When amorphous germanium tantalum oxide (Ge0.62Ta0.38O2.19) is calculated with r2SCAN (remark: a learned potential made the glass), the static dielectric constant is 10.7. We ran r2SCAN+rVV10 on amorphous silicon potassium phosphorus oxide (Si0.52K0.3P0.18O1.64) (remark: a learned potential made the glass) and found that its ρ is 2.309 g/cm³, its Young's modulus (Y) is 32.7 GPa, its mean number of nearest neighbours around a cation is 4.88, its average nearest-neighbor bond length is 2.131 Å and its formation energy per atom (E_form) is -2.72 eV atom⁻¹. When amorphous Si61Zn39 oxide is calculated with r2SCAN (remark: a learned potential made the glass), the static dielectric constant is 6.03. When amorphous Ti62Bi30Ge8 oxide is calculated with r2SCAN with HSE06's shift (remark: a learned potential made the glass), the computed Eg (Tauc) is 3.69 eV and the refractive index at a wavelength of 633 nm is 2.359. When a-S-Sb-Ge-Ga (32 at.% Sb, 18 at.% Ge and 10 at.% Ga, balance S) is calculated with r2SCAN with HSE06's shift (remark: a learned potential made the glass), the refractive index at a wavelength of 1550 nm is 3.895. We ran r2SCAN+rVV10 on amorphous carbon (3.044 g/cm3) (remark: a learned potential made the glass) and found that its Young's modulus (Y) is 668 GPa, its average number of nearest neighbors per atom is 3.65, its average nearest-neighbor bond length is 1.516 Å, its formation energy per atom (E_form) is 0.640 eV atom⁻¹ and its mean normal stress (positive in compression) is 7.8 GPa. When amorphous Fe84B10Ni6 is calculated with r2SCAN (remark: a learned potential made the glass), the ρ is 7.567 g/cm³, the average number of nearest neighbors per atom is 12.4, the average nearest-neighbor bond length is 2.526 Å and the formation energy per atom (E_form) is 0.0794 eV atom⁻¹. We ran r2SCAN with HSE06's shift on amorphous Ge10As5Se45Te40 (remark: a learned potential made the glass) and found that its refractive index at a wavelength of 1550 nm is 3.414. We ran r2SCAN with HSE06's shift on amorphous Si54Al26La20 oxynitride with 54% N (remark: a learned potential made the glass) and found that its refractive index at a wavelength of 633 nm is 1.960. When a-S-Ge-Ag (22 at.% Ge and 15 at.% Ag, balance S) is calculated with r2SCAN with HSE06's shift (remark: a learned potential made the glass; this method failed a lab check: Tauc gap, between like materials), the computed Eg (Tauc) is 1.86 eV. We ran r2SCAN+rVV10 on amorphous zinc germanium tungsten indium oxide (Zn0.4Ge0.3W0.2In0.1O1.75) (remark: a learned potential made the glass) and found that its ρ is 5.543 g/cm³, its Young's modulus (Y) is 64.8 GPa, its mean number of nearest neighbours around a cation is 4.61, its average nearest-neighbor bond length is 1.914 Å and its formation energy per atom (E_form) is -1.85 eV atom⁻¹. We ran r2SCAN on amorphous Hf62La38 oxynitride with 22% N (remark: a learned potential made the glass) and found that its static dielectric constant is 25.2. We ran r2SCAN on Fe-B-W metallic glass (20 at.% B and 8 at.% W, balance Fe) (remark: a learned potential made the glass) and found that its ρ is 8.681 g/cm³, its average number of nearest neighbors per atom is 12.1, its average nearest-neighbor bond length is 2.499 Å and its formation energy per atom (E_form) is 0.0871 eV atom⁻¹. When a-Se-As-Ga (24 at.% As and 11.5 at.% Ga, balance Se) is calculated with r2SCAN+D3 (remark: a learned potential made the glass), the formation energy per atom (ΔEf) is -0.172 eV atom⁻¹. When a-Te-Se-Ge (20 at.% Se and 17 at.% Ge, balance Te) is calculated with r2SCAN with HSE06's shift (remark: a learned potential made the glass; this method failed a lab check: Tauc gap, between like materials), the computed Eg (Tauc) is 0.709 eV. We ran r2SCAN with HSE06's shift on amorphous Pb50Bi30Te20 oxide (remark: a learned potential made the glass) and found that its computed Eg (Tauc) is 2.94 eV and its refractive index at a wavelength of 633 nm is 2.302. When a-Si0.221B0.324N0.456:H (32 at.% H, 1.967 g/cm3) is calculated with r2SCAN+rVV10 (remark: a learned potential made the glass), the Young's modulus (Y) is 89.2 GPa, the average nearest-neighbor bond length is 1.591 Å, the formation energy per atom (E_form) is -0.650 eV atom⁻¹ and the mean normal stress (positive in compression) is 2.0 GPa. When Fe-P-Y metallic glass (22 at.% P and 10 at.% Y, balance Fe) is calculated with r2SCAN (remark: a learned potential made the glass), the ρ is 6.430 g/cm³, the average number of nearest neighbors per atom is 11.6, the average nearest-neighbor bond length is 2.657 Å and the formation energy per atom (E_form) is -0.285 eV atom⁻¹. We ran r2SCAN with HSE06's shift on a-ZTO (Zn:Sn = 55:45) (remark: a learned potential made the glass) and found that its refractive index at a wavelength of 633 nm is 2.077. When a-Hf21.6Sc19.9O29.2N29.2 is calculated with r2SCAN (remark: a learned potential made the glass), the static dielectric constant is 24.1. When amorphous silicon yttrium oxide (Si0.63Y0.37O1.815) is calculated with r2SCAN (remark: a learned potential made the glass), the static dielectric constant is 8.43. When amorphous H46C19N18Si17 at 2.296 g/cm³ is calculated with r2SCAN (remark: a learned potential made the glass), the static dielectric constant is 5.60. When a-Ti-Bi-W-O (cation ratio Ti:Bi:W = 85:10:5) is calculated with r2SCAN+rVV10 (remark: a learned potential made the glass), the ρ is 4.826 g/cm³, the Young's modulus (Y) is 114 GPa, the mean number of nearest neighbours around a cation is 5.80, the average nearest-neighbor bond length is 1.987 Å and the formation energy per atom (E_form) is -3.07 eV atom⁻¹. We ran r2SCAN+rVV10 on amorphous Si45As6Se49 (remark: a learned potential made the glass) and found that its ρ is 3.318 g/cm³, its Young's modulus (Y) is 29.1 GPa, its average number of nearest neighbors per atom is 2.97, its average nearest-neighbor bond length is 2.326 Å and its formation energy per atom (E_form) is -0.240 eV atom⁻¹.